Simulation summary

r2SCAN meta-GGA run on V3Mn4C5 (P-3m1) finished: enthalpy of formation = -0.29 eV per atom
r2SCAN meta-GGA run on trigonal Hf2NbFe (P-3m1), non-spin-polarized finished: volumetric mass density = 11.88 g cm⁻³, energy of cohesion = 5.86 eV per atom, total density of states (TDOS) at EF = 1.147 per eV per atom